Computed values

YNi₄Zn₈ intermetallic [No. 12], neutral C interstitial defect (Cᵢ), 26-atom cell / HSE06 hybrid DFT / electronic DOS in a window of about ±0.4 eV centered on the Fermi energy: 0.341 states/eV per atom
francium potassium silver fluoride Fr₂KAgF₆ [No. 225], neutral F self-interstitial (Fᵢ), 30-atom cell / SG4 / electronic DOS in a window of about ±0.4 eV centered on the Fermi energy: 0.684 states/eV per atom
La2CuZn4Ga3 [P-4m2], neutral Ga vacancy (5-fold site), 30-atom cell / r2SCAN meta-GGA / electronic DOS in a window of about ±0.4 eV centered on the Fermi energy: 0.471 states/eV per atom
Ca₈MgZn₅ intermetallic [No. 38] / DFT (PBEsol) / electronic DOS in a window of about ±0.4 eV centered on the Fermi energy: 0.676 states/eV per atom / alloy formation enthalpy from the I4/mmm parent compounds Ca₄Mg₃ and Ca₄Zn₃: -0.762 meV/atom